First-principles data

Calculations on the recoil ejection of Mo from the surface of H/Mo(110) at a coverage of 21.5 atoms/nm² (single MD trajectory, 10.13 eV outward normal recoil of Mo (10 Mo-Mo, 4 Mo-H surface bonds, depth 1.17 Å below the top atom), cell area 0.84 nm², 0 K) with r2SCAN molecular dynamics yield a magnetization integrated over the atomic spheres of the Mo at 112.48 fs of 4.27 μ_B, a magnetization integrated over the atomic spheres of the Mo at 149.63 fs of 4.47 μ_B and a magnetization integrated over the atomic spheres of the Mo at 202.14 fs of 4.53 μ_B.